MgZn2S3 (Cmc21, no. 36)
functional: r²SCAN
optical dielectric constant calculated with r2SCAN: 4.76

K3As2Te4 (P21/c)
functional: r²SCAN
optical dielectric constant calculated with r2SCAN: 5.70

HfTi3O8 (P-1)
functional: r²SCAN
optical dielectric constant calculated with r2SCAN: 6.22

Mg3Zn12SnS16 (I-43m)
functional: r²SCAN
optical dielectric constant calculated with r2SCAN: 5.35

SbPO2F6 (P-1)
functional: r²SCAN
optical dielectric constant calculated with r2SCAN: 2.10

Li3NbO4 (I-43m, no. 217)
functional: r²SCAN
optical dielectric constant calculated with r2SCAN: 3.70

Zr2TiO6 (P42/mnm, no. 136)
functional: r²SCAN
optical dielectric constant calculated with r2SCAN: 5.34

ordered Sc0.125Ga0.875N (Cm, no. 8)
functional: r²SCAN
optical dielectric constant calculated with r2SCAN: 5.61

Ca4PtO6 (R-3c, no. 167)
functional: r²SCAN
optical dielectric constant calculated with r2SCAN: 4.33

ordered Mg0.5Zn0.5S (P-4m2, no. 115)
functional: r²SCAN
optical dielectric constant calculated with r2SCAN: 4.53

KBePO4 (Pna21, no. 33)
functional: r²SCAN
optical dielectric constant calculated with r2SCAN: 2.40

pirquitasite (Ag2ZnSnS4) (I-4, no. 82)
functional: r²SCAN
optical dielectric constant calculated with r2SCAN: 6.76

Sb2Si3O9 (P63/m, no. 176)
functional: r²SCAN
optical dielectric constant calculated with r2SCAN: 3.21

Au2O(SeO3)2 (Pba2)
functional: r²SCAN
optical dielectric constant calculated with r2SCAN: 5.09

Ga2SiS (I-42d, no. 122)
functional: r²SCAN
optical dielectric constant calculated with r2SCAN: 10.20

RuSi2 (Cmce, no. 64)
functional: r²SCAN
optical dielectric constant calculated with r2SCAN: 17.88

GaSiO3 (C2/c, no. 15)
functional: r²SCAN
optical dielectric constant calculated with r2SCAN: 3.74

LiBi3Si2O9 (P21/c, no. 14)
functional: r²SCAN
optical dielectric constant calculated with r2SCAN: 3.93

spinel CdIn2O4 (Fd-3m, no. 227)
functional: r²SCAN
optical dielectric constant calculated with r2SCAN: 4.36

Ca4Sb2O9 (P-3c1)
functional: r²SCAN
optical dielectric constant calculated with r2SCAN: 3.43

dolomite-type MgSn(BO3)2
functional: r²SCAN
optical dielectric constant calculated with r2SCAN: 3.18

CuCd2InS4 (Pmn21, no. 31)
functional: r²SCAN
optical dielectric constant calculated with r2SCAN: 6.94

MgAl2SnN4 (I-42m, no. 121)
functional: r²SCAN
optical dielectric constant calculated with r2SCAN: 4.90

Li6ZnO4 (P42/nmc, no. 137)
functional: r²SCAN
optical dielectric constant calculated with r2SCAN: 2.97